Calculated properties

compound, space group, system, method, energy cost of spin disorder [meV per spin], fraction of the local moment magnitude retained in the spin-disordered state [%], pressure of the spin-disordered paramagnetic state relative to the magnetically ordered state [GPa]
AsCo₄Fe₃, "Im-3m, No. 229", transition: Curie, DFT (PBE), 159, 83, -2.2
AsInMn, "P4/nmm, No. 129", transition: Néel, DFT (PBE), 133, 95, -0.7
FeSbO4, I41md, transition: Néel, r2SCAN+U, 42, 100, 0.3
Co2FeGa, Fm-3m, transition: Curie, DFT (PBE), 158, 76, -0.5
FeMn₄Sb₅, "C2/c, No. 15", transition: Curie, DFT (PBE), 77, 96, -1.0
lanthanum manganite, "R-3c, No. 167", transition: Curie, r2SCAN meta-GGA, 148, 97, -0.6